First-principles data

Crystal	Space group	Case	Functional	Remark	Result
CuZnIrTi	F4̄3m	-	RPA@r2SCAN	-	formation energy -0.3 eV atom⁻¹
CrV₂S₆	P3̄1m	-	LDA	doubtful: it includes the strain energy of another functional's geometry	formation energy referenced to the P3̄m1 phases of VS₂ and CrS₂ 7.843 meV per atom
NaKTeBr₆	P312	+1% strain along [112̄0], no Poisson relaxation	r2SCAN	-	average nearest-neighbor distance 2.820 Å; minimum first-shell coordination distance d_min of Br 2.729 Å; longest Br–neighbour distance in the first coordination sphere 3.331 Å
SO2	P21	at 1.5 GPa	vdW-DF-C09	-	lowest optical-branch frequency at the BZ center (negative for an imaginary mode) 84.93 1/cm
GaInSc₂O₆	P3̄m1	under uniaxial strain of -3% in the [0001] direction	HSE06	without LO-TO splitting	top zone-centre optical mode 695 1/cm
AlPd₂La	R3̄m	-	TM	-	volume 20 Å^3/atom
GaInY	P3m1	-	BEEF-vdW	-	DOS near EF (about ±0.2 eV) 0.427 states/eV per atom; average electron speed at the Fermi level 6.219 10⁵ m/s
Ir₂Ti₂Ca	I4/mmm	pressure: 7.5 GPa	r2SCAN	-	volumetric change -4.839 %
HfMgO₃	Cmcm	-	r2SCAN	without LO-TO splitting	top zone-centre optical mode 702 1/cm
SrTiF6	R-3m	-	mTASK	doubtful	electron band mass 7.56 m_0
Al₄GdY	F4̄3m	-	PBEsol	-	net spin moment 1.3 μ_B/atom
PtFrH₂	Cmcm	-	r2SCAN	-	computed E_gap 0.0 eV
CdSrNa₂Cl₆	Fm3̄m	-	MACE-MPA-0 (machine-learned potential)	-	formation energy -1.7 eV atom⁻¹
Ga₂In₂BAs₅	I4̄m2	-	GFN1-xTB (tight binding)	without LO-TO splitting	top zone-centre optical mode 519 1/cm
MoNiMn₂O₆	R3	-	PBEsol	-	DOS near EF (about ±0.2 eV) 0.582 states/eV per atom; maximum atom-resolved spin moment 3.208 μ_B
InGaBi2	Pmm2	-	PBEsol	-	volume 27 Å^3/atom
IrAgRb₂Cl₆	P3̄m1	-	TASK	-	harmonic average of the effective mass of holes over crystal directions 2.324 m_0
MoZrTi₂C₄	Pmmm	-	PBEsol	-	formation energy -0.7 eV atom⁻¹
Ge₂SeTe	Pmm2	-	r2SCAN	-	volume 26 Å^3/atom
SnPbSeTe	Pmc21	-	HISS	-	computed E_gap 0.8 eV
Sn₂PtNi	P3̄m1	-	PBEsol+DMFT	-	highest long-lived on-site d-electron moment in the paramagnetic (PM) phase 0.047 μ_B; largest instantaneous d-shell magnetic moment 0.973 μ_B; m*/m_band 1.111
Ba2MgInZn2Ga4	C222	-1% biaxial strain in the (001) plane	r2SCAN	-	longest Ba–neighbour distance in the first coordination sphere 3.618 Å; strain perpendicular to the (001) plane 0.669 %
In5Ga2N5As2	R3m	at 3 GPa	r2SCAN	-	volume 17 Å^3/atom
Al2Se5	C2/m	-	r2SCAN+D3(BJ)	-	lowest optical-branch frequency at the BZ center (negative for an imaginary mode) -56.65 1/cm